{"formula": "rhombohedral BFO", "case": "substitutional tantalum impurity at the bismuth site (Ta_Bi), 1 in every 8 substituted", "xc": "HSE06", "substitution energy E_sub [eV]": -3.00}
{"formula": "MgPdO3", "sg": "R-3", "xc": "TM", "m_e* [mₑ]": 1.77}
{"formula": "hexagonal gadolinium(III) oxide", "sg": "P-3m1, No. 164", "case": "(0001)-oriented surface, film thickness 5.8 Å", "xc": "MACE-MPA-0 (machine-learned potential)", "surface formation energy [J/m2]": 0.79}
{"formula": "Sc5Co4Ga", "sg": "P4/mmm, No. 123", "xc": "HSE06", "remark": "doubtful", "spin polarization P close to the Fermi level [%]": 1.32}
{"formula": "HfNbV2C4", "sg": "R3m, No. 160", "xc": "r2SCAN+D3(BJ)", "formation energy from the elements [eV/atom]": -0.69}
{"formula": "Pt3Cu4", "sg": "I4/mmm, No. 139", "case": "(1 0 0)-oriented surface, film thickness 4.1 Å", "xc": "HSE06", "remark": "doubtful: it includes the strain energy of another functional's geometry", "surface formation energy [J/m2]": 1.78}
{"formula": "Cd3Zn2Te5", "sg": "Cm, No. 8", "xc": "PBEsol", "incompressibility [GPa]": 44}
{"formula": "TiMnGaC", "sg": "P63mc", "xc": "r2SCAN", "net magnetic moment μ [μB per atom]": 0.57}